Crystal & Space group & System & Method & Remark & Result \\
\hline
GaAs (gallium arsenide) & - & vacancy–Mg defect pair ($\mathrm{V_{As}}$–$\mathrm{Mg_{Ga}}$), charge +2, atom: Mg with 3 As at 2.49 Å, part of the defect & PBEsol ΔSCF on r2SCAN geometries & such values missed their lab check, which had only other elements; one k-point can split like atoms by about 0.3 eV; the frozen core may make Mg's shifts 10 to 20% too large & Mg 2p core-level binding energy shift relative to substitutional Mg on the Ga site in charge state -1 1.39 eV \\
Ni atom at the Cu/Ta$_2$N coincidence interface with Cu(111) parallel to Ta-terminated trigonal Ta$_2$N(0001) & - & site of lowest segregation energy, one solute atom per 0.72 nm², near-coincidence match of 13:9 surface cells, in-plane rotation 13.9°, misfit accommodated by straining Ta$_2$N -1.2% and -1.2% & r2SCAN & an idealized interface, with no sites tried inside the Ta2N & shortest Ni-Ta distance from the solute 2.43 Å; shortest Ni-Cu distance from the solute 2.43 Å; Bader partial charge of the Ni impurity atom -0.38 e; Voronoi polyhedral volume of the Ni solute atom 12.4 Å^3 \\
ZnF$_2$(110) with a single extra ZnF$_2$ formula unit & - & ligand transfer F* + HCl → Cl* + HF, which hands Cl to the added Zn atom (originally bonded to 5 F), A = 1.65 nm² per surface cell & RPBE//r2SCAN+rVV10 & r2SCAN+rVV10 missed its lab check on barriers & energy barrier from the adsorbed state 0.02 eV; transition-state energy relative to the separated reactants -0.30 eV; E$_{TS}$ − E$_{products}$(ads) 0.44 eV \\
TS2 for Si–O bond cleavage in Si(OSiH$_3$)F$_2$-OSiH$_3$ (SiO$_2$ cluster model) by aqueous HF$_2$⁻ & - & 6 further explicit waters, etchant at 1 mol/L, associative path; at this point: Si-F forms and H transfer & B3LYP-D4/C-PCM & - & Si–O(leaving group) distance 1.664 Å; imaginary frequency (absolute value) 97 1/cm; r(Si–F, forming) 2.598 Å; attack angle relative to the bond to the leaving group 178 degrees \\
solution equilibrium [Au(C$_2$H$_8$N$_2$)(H$_2$O)$_2$]^3+ + C$_2$H$_8$N$_2$ <=> [Au(C$_2$H$_8$N$_2$)$_2$]^3+ + 2 H$_2$O with water as the solvent & - & ligand, in any protonation state: ethylenediamine & r2SCAN-D4/SMD//B3LYP-D4 with no outer waters & the same calculation in ωB97M-V/SMD missed its lab check; the method's mean absolute error on like measurements is 10.1 log units & log₁₀ K$_{bind}$ (25 °C) 38.1 \\
aqueous In-As scission with OH⁻ as the etching species (In(OH)$_2$(H$_2$O)-AsH$_2$ cluster for InAs) & - & hydrolytic pathway, 1 M etchant, 3 added explicit waters & r2SCAN-D4/SMD//B3LYP-D4 & this method missed its lab check; the change with temperature is unreliable; the metal has fewer neighbors than in many solids, so may react far more easily than its film; the metal may hold too few waters; ωB97M-V's barriers on metals are below measured ones & common logarithm of the transition-state theory (TST) rate per bond per second in 1 molar etchant at 80 °C -1.9 \\
a bilayer of GaSe-type GaInSe2 (Se-Ga-In-Se from the bottom) on GaSe-type GaInSe2 (Se-In-Ga-Se from the bottom) sliding from AbbA BccB to AbbA CaaC stacking & - & sites lettered from the bottom, anions in capitals & optB86b-vdW & not checked against measurements; sensitive to the choice of valence shells & binding energy between the layers 18.63 meV/Å²; activation energy for interlayer sliding 18.36 meV per unit cell; interlayer slip barrier per unit interface area 1.399 meV/Å²; maximum interfacial shear stress between the sliding layers 314 MPa \\
interphase-boundary diffusion of Re along coincidence-matched Rh(111)/Al-terminated α-Al$_2$O$_3$(0001) & - & commensurate 3:1 interface supercell, rotated 30°, Al$_2$O$_3$ strained -2.2%/-2.2% & PBEsol & the same calculation in r2SCAN missed its lab check; an idealized interface; the cell's two interfaces act on each other across the thin layer & energy penalty for substitutional occupancy by Re relative to its most stable state there 0.00 eV; excess energy of the Re_Rh–V_Rh defect complex over the most favorable Re state there 0.76 eV \\
tetragonal polymorph of Hf$_{0.5}$Zr$_{0.5}$O$_2$ (P42/nmc) with 6.25% of its cation sites taken by Al and 6.25% by Ta & - & epitaxially strained to the (001) plane of the polar phase at 0% biaxial strain, in its own lowest-energy orientation, single Hf$_{14}$Zr$_{14}$Al$_2$Ta$_2$O$_{64}$ SQS & LDA & not checked against measurements; the tetragonal cell is distorted, and is tetragonal only on average & smallest pseudocubic lattice constant 4.958 Å; intermediate pseudocubic lattice parameter 5.006 Å; largest of the three pseudocubic cell lengths 5.193 Å \\
bare a-InGaZnO$_4$ & - & band of the umbrella of CH3 bonded to Ga (mixed with the umbrella of CH3 bonded to two Zn; one mode per cell) at the reacting site after the step AlMe2* → AlMe* + Me* (earlier: AlMe3 monomer dissociates at its bond to Me), A$_{cell}$ = 1.2 nm² & r2SCAN+rVV10 & not checked against measurements; one small patch, and a learned potential made the glass; the product may have lower forms & I$_{IR}$ per cell (E ⊥ surface) 5.5 km/mol \\
single titanium adatom at an A-type step, with its square microfacet, on Pd(111) & - & - & transition-state theory on RPBE with PBEsol's prefactor & the same calculation in r2SCAN+rVV10 missed its lab check on barriers; the adatom is metastable, as it's lower once it enters or rearranges the surface; the program warned about an electronic state; the slab's magnetism may be an artefact; only a scale, as the barrier is under 3 kT & rate constant k(25 °C) per path for terrace hops 2.6e+11 s⁻¹; rate constant k(100 °C) per path for terrace hops 4.5e+11 s⁻¹; rate constant k(250 °C) per path for terrace hops 8.5e+11 s⁻¹; rate constant k(400 °C) per path for terrace hops 1.2e+12 s⁻¹ \\
hexagonal BN & - & B–Al defect pair ($\mathrm{B_{N}}$–$\mathrm{Al_{B}}$), at the measured lattice, charge -1, spin 1/2, about Cs symmetry, nucleus: N with 2 B at 1.41 Å and 1 Al at 1.77 Å, 3.13 Å from the atom with the most spin, mean of 2 alike & r2SCAN on HSE06 geometries & - & e²Qq/h (¹⁴N) -1.96 MHz; net spin within the atom's Voronoi cell 0.016 electrons \\
Zn on Hf's site near the interface of amorphous HfO2 on amorphous InGaZnO4 & - & 1.3 Å into the amorphous HfO2 from interface 2, at a site bonded to 6 O & r2SCAN & one site in one model; includes a wider rearrangement of the stack; involves a charge at which the stack's own anions bond to each other; the same calculation in HSE06 missed its lab check & spacing of the (q/q−1) and (q+1/q) charge transition levels, U_eff = ε(q/q−1) − ε(q+1/q), at q = +1 0.11 eV; spacing of the (q/q−1) and (q+1/q) charge transition levels, U_eff = ε(q/q−1) − ε(q+1/q), at q = 0 0.51 eV; spacing of the (q/q−1) and (q+1/q) charge transition levels, U_eff = ε(q/q−1) − ε(q+1/q), at q = -1 -0.19 eV \\
α-cristobalite SiO2(101) with 4.9 single silanols per nm² & - & etch step (*CH2)Si(CH3)3 + HF(g) + NH3(g) → *CH3 + NH3(g) + SiF(CH3)3(g) (HF breaking the last Si-C back bond, with NH3 as the proton's relay), 1.63 nm² cell & HSE06-D3(BJ)//r2SCAN+rVV10 & not checked against measurements & pre-reaction coadsorption energy of the two molecules (negative values indicate binding) -1.55 eV; reaction energy from separated reactants to separated products -1.09 eV; net energy change from separated reactants to separated products at the best site located -1.15 eV; ΔE (separated reactants → adsorbed products) -2.08 eV; total desorption energy of the two gaseous products 0.99 eV \\
a-InGaZnO (In:Ga:Zn = 3:1:2) & - & Zn atom (neighbours O at 1.96, 1.96 and 1.97 Å; H at 1.62 Å; nearest metal Ga at 2.91 Å; 1.62 Å from the defect) at an O vacancy holding two H (charge 0; as two H on metals; the missing O was bonded to 1 In and 2 Zn; nearest metals Zn at 2.0 Å, In at 2.0 Å, Zn at 2.3 Å, In at 3.2 Å and Ga at 3.5 Å) & r2SCAN & not checked against measurements; a learned potential made the glass; with the core hole its sign may differ & Zn 1s binding energy shift without final-state effects, relative to the Zn average in the defect-free film 0.34 eV; initial-state ΔBE(Zn 1s) vs. the same atom without the defect 0.72 eV \\
S/Ru(10-10) with 17.4 S atoms nm⁻² adsorbed on the originally clean surface & - & A = 0.92 nm² per surface cell & rev-vdW-DF2//r2SCAN+rVV10 & a rebuilt layer, which a real surface needn't reach; r2SCAN+rVV10 missed its lab check on level shifts; r2SCAN+rVV10's magnetism here may be an artefact & electronic work function 5.29 eV; modification-induced work function change, ΔΦ 0.28 eV \\
cubic NbC (niobium carbide) & Fm-3m & vanadium interstitial defect & RPBE on r2SCAN geometries & not checked against measurements; the ideal crystal is unstable in this method & E$_{sol}$(V) vs. bulk V 6.19 eV \\
HfZrO4 & Cmmm & Gd on Zr's site & DD-RSH-CAM & a charge may not be stable; the carriers may be the host's own; this method missed its lab check; 4f levels left out & transition level ε(0/+) measured from the VBM 1.09 eV \\
amorphous HfO2 with 6.7 OH per nm², then modified (OH replaced by Cl: 5.0 per nm²) & - & recoil ejection of HfCl from the surface, kick along the outward normal to the group HfCl as a whole, which has 3 Hf-O and 2 Hf-Cl bonds to the surface and whose Hf lies 2.36 Å below the highest atom, 1.19 nm² cell at 0 K, one trajectory after a recoil of 13.25 eV, the departing fragment being the kicked atoms with any ligands that hung on them, less any that have broken away & r2SCAN molecular dynamics & may be off, as the trajectory didn't conserve energy well; a learned potential made the glass & kinetic energy of the leaving fragment in the normal direction, t = 200.73 fs 0.88 eV; kinetic energy of the leaving fragment in the normal direction, t = 265.23 fs 0.55 eV \\
CuAu-I ordered InGaAs2 & P-4m2 & Be on Ga's site next to a vacancy of As, In and Ga in alternate (001) planes (the real alloy is mostly random), charge +2, atom: In with 3 As at 2.57 to 2.58 Å, 3.1 Å from the defect & PBEsol ΔSCF on r2SCAN geometries & such values missed their lab check, which had only other elements; one k-point can split like atoms by about 0.3 eV; less sure, as charge may have moved towards the hole & In 3d binding energy shift with respect to the pristine bulk 0.89 eV \\
protonolysis reaction RuF5 + (CH3)3CNH2 → Ru((CH3)3CNH)F4 + HF in the gas phase & - & - & transition-state theory with Eckart tunneling on PBE0-D3(BJ)//ωB97X-D3(BJ) & the same calculation in ωB97M-V missed its lab check on rates; in ωB97M-V at 300 °C it's limited by collisions, so only an upper bound; needs a change of spin, so may be far slower; overstated, as the saddle lies below the reactants & log10 of the high-pressure-limit rate constant (cm³ molecule⁻¹ s⁻¹) at 100 °C on the quartet surface -9.5; log10 of the high-pressure-limit rate constant (cm³ molecule⁻¹ s⁻¹) at 200 °C on the quartet surface -9.5; log10 of the high-pressure-limit rate constant (cm³ molecule⁻¹ s⁻¹) at 300 °C on the quartet surface -9.4; log10 of the high-pressure-limit rate constant (cm³ molecule⁻¹ s⁻¹) at 400 °C on the quartet surface -9.4 \\
gas-phase ligand-exchange TS for GaH(CH$_3$)$_2$ + SiH$_4$ → GaH$_2$(CH$_3$) + SiH$_3$CH$_3$ & - & singlet-state reaction & ωB97X-D3(BJ) & - & distance between the Ga and C atoms of the bond being broken 2.14 Å; Mayer bond order of the scissile gallium–carbon bond 0.55; distance between the Si and H atoms of the bond being broken 1.70 Å; Mayer bond order of the scissile silicon–hydrogen bond 0.44; length of the developing gallium–hydrogen bond 1.67 Å; Mayer bond order of the incipient Ga···H bond 0.45 \\
amorphous ternary oxide containing gallium and zinc in a mole ratio of 1 to 5 & - & Zn atom (bonded to 4 O; 3.66 Å from the defect) at an O vacancy (charge 0; the missing O was bonded to 1 Ga and 3 Zn; nearest metals Ga at 1.5 Å, Zn at 1.6 Å, Zn at 2.7 Å, Zn at 2.8 Å and Zn at 3.1 Å) & r2SCAN & such values missed their lab check; a learned potential made the glass & ⁶⁷Zn quadrupole coupling constant (C_Q) 17.4 MHz; EFG asymmetry parameter η 0.52 \\
hydroxylated wurtzite ZnO(0001), with 5.6 bridging OH per nm² & - & Si atom (in C4H13N2Si; bonded to H and 2 N, and to O of the surface) of the adsorbed product of the step O-H* + SiH(NMe2)3 → O-SiH(NMe2)2* + HNMe2, coverage 0.92 per nm² & PBEsol ΔSCF on r2SCAN+rVV10 geometries & its lab check passed, but had no case like this; the slab has an unscreened polarization field; the slab's own field lowers the top's lines by roughly 0.2 eV against the substrate's; the product may have lower forms & Si 2p3/2 core-level binding energy (CLBE, from the surface's pre-adsorption vacuum level, aligned to one measured peak) 104.50 eV \\